Computed values

We ran DFT (r2SCAN) on Ag at the Σ3 (112)[1-10] symmetric tilt grain boundary in fcc Cu (substituting on the most open Cu site, one solute atom per 0.63 nm²) (remark: this method missed its lab check) and found that its segregation energy from substitutional solution in bulk copper (negative when the solute is bound) is -0.25 eV. We ran DFT (r2SCAN) on In at the Cu(111)/β-Si3N4(0001) coincidence interface (substitutional at the most loosely packed Cu site, 0.50 nm² per solute, 9:1 supercell matching, rotation 0°, in-plane strain in Si3N4 of -0.3% and -0.3%) (remark: not checked against measurements; an idealized interface, with no sites tried inside the Si3N4) and found that its segregation energy from substitutional solution in bulk copper (negative when the solute is bound) is -0.41 eV.